Computed values

V2CN (P63/mmc, no. 194)
functional: r2SCAN+rVV10
formation energy: -0.91 eV per atom